Computed values

| compound | space group | case | method | remark | result |
|---|---|---|---|---|---|
| compacted amorphous SiO2 | - | one NO molecule | r²SCAN+rVV10 | not checked against measurements; the glass is a bond-switching model; the search can miss sites where the gas takes an electron or reacts; in some cells a lower path may be missing | barrier to permeation (highest point of the easiest path through the glass, relative to the free gas, median over 5 cells) 1.48 eV; barrier to permeation with zero-point energy (highest point of the easiest path through the glass, relative to the free gas, median over 5 cells) 1.54 eV; barrier to diffusion (highest point of the easiest path through the glass, relative to the lowest site, median over 5 cells) 1.68 eV; barrier to diffusion with zero-point energy (highest point of the easiest path through the glass, relative to the lowest site, median over 5 cells) 1.69 eV |
| polar Pca2₁ phase of Hf0.5Zr0.5O2 with 3.12 cat.% Be and compensating vacancies on 1.56% of O sites | - | σ = 0, single SQS configuration, Zr16Hf15BeO63 | r²SCAN+rVV10 | - | effective coordination number of Be 3.0; mean bond length of Be 1.564 Å; effective coordination number of Hf 6.7; mean bond length of Hf 2.127 Å; effective coordination number of Zr 6.6; mean bond length of Zr 2.142 Å |
| GaAs | F-43m | Se on As's site at the extrinsic stacking fault on (111), charge +1 | HSE06 on r²SCAN geometries (VASP) | not checked against measurements; uncertain by about 0.005 eV from the potential step across the fault | segregation energy (on the site nearest the fault plane, negative if bound, from the side of the polar fault on which the guest's energy is lower) -0.003 eV; segregation energy (on the lowest site near the fault, negative if bound, from the side of the polar fault on which the guest's energy is lower) -0.021 eV |
| BMe3 adsorbed on Si(100)-(2×1), with one Cl on each dimer atom | - | non-dissociative adsorption, θ = 0.85 nm⁻² | r²SCAN+rVV10 | - | deformation energy of the surface 0.00 eV; deformation energy of the adsorbate 0.00 eV; interaction energy of the deformed adsorbate and surface -0.28 eV; nonlocal dispersion term of the adsorption energy -0.19 eV |
| step from cyclo[C(C(CH)(CH3))CHCHC(CH2)CHCH]* and O* (initial state) to cyclo[C(C(C)(CH3))CHCHC(CH2)CHCH]* and OH* (final state) on the Ru(10-11) facet | - | - | harmonic transition-state theory on rev-vdW-DF2 | this method missed its lab check on barriers | log10 of the forward rate constant in s⁻¹ (200 °C, per site at unit coverages) -0.8; log10 of the forward rate constant in s⁻¹ (300 °C, per site at unit coverages) 1.6; log10 of the forward rate constant in s⁻¹ (400 °C, per site at unit coverages) 3.4; log10 of the backward rate constant in s⁻¹ (300 °C, per site at unit coverages) 4.0 |
| aqueous half-reaction [Ru(OH)4(H2O)2] + e⁻ ⇌ [Ru(OH)4(H2O)2]⁻ | - | - | PBE0-D3(BJ)/SMD//B3LYP-D4 with no outer waters and a literature proton hydration energy | the same calculation in ωB97M-V/SMD missed its lab check; the method's mean absolute error on like measurements is 0.38 V | standard reduction potential vs SHE -0.31 V |
| adsorbed CHCHCCHCH on Cu(111) | - | - | optB88-vdW//rev-vdW-DF2 | the same calculation in rev-vdW-DF2 missed its lab check | formation energy (against CH4(g) and H2(g)) 7.22 eV |
| H lattice diffusion in bcc Mo | - | - | PBEsol | the same calculation in r2SCAN missed its lab check | energy of the substitutional H above the most stable state of H there 1.92 eV; energy of the interstitial H above the most stable state of H there 0.00 eV |
| amorphous InGaZn4O7 capped with amorphous Al2O3 | - | added N atom (bonded to 1 H at 1.00 Å, 1 Ga at 1.88 Å, 1 Al at 1.90 Å and 1 Zn at 1.95 Å; 0.4 Å into the amorphous Al2O3 from the interface) at an O vacancy with added NH (charge 0; at the interface) in a stack | PBEsol ΔSCF on HSE06 geometries | atoms' shifts narrowly missed their lab check; one small model of the interface; includes a wider rearrangement of the stack; atoms move off their sites | core-level N 1s binding energy (from the valence band maximum of amorphous InGaZn4O7, calibrated to one measured line) 396.03 eV |
| SiICH2CHCH2 adsorbed on Si-terminated IrSi(011) (axes b < a < c) | - | - | rev-vdW-DF2 | - | net Bader charge on the adsorbate 0.03 e; work function change on adsorption (one adsorbate per 1.57 nm²) -0.41 eV; highest harmonic wavenumber of the adsorbate 2998 cm-1 |
| gaseous ZrCl2Br2⁺ | - | doublet, cation of: dibromodichlorozirconium | ωB97X-D3(BJ) | - | Zr-Cl distance (center to ligand) 2.263 Å; Zr-Br distance (center to ligand) 2.532 Å; Br-Zr-Br angle 71 degrees; Br-Zr-Cl angle 116 degrees; Cl-Zr-Cl angle 115 degrees |
| a-HfO2 with an OH site density of 6.7 sites/nm² | - | reaction O-[C4H12NSi]* + HfCpCl3 → O-Hf(C5H5)Cl2* + [C4H12NSi]Cl (HfCpCl3 = trichloro(cyclopentadienyl)hafnium) at a full inhibitor layer of bis(dimethylamino)dimethylsilane (bound by SiMe2(NMe2)2 + H* → SiC4H12N* + C2H7N; 1.7 per nm²), at a gas pressure of 10 Pa, in a 1.19 nm² simulation cell | transition-state theory on optB88-vdW//r²SCAN+rVV10 | not checked against measurements; an unconfirmed saddle; one patch of a glass that a learned potential made; with estimated vibrations | log10 of the net rate per site in s⁻¹, ignoring competing reactions (150 °C) -17.1; log10 of the net rate per site in s⁻¹, ignoring competing reactions (250 °C) -14.2; log10 of the net rate per site in s⁻¹, ignoring competing reactions (350 °C) -12.2 |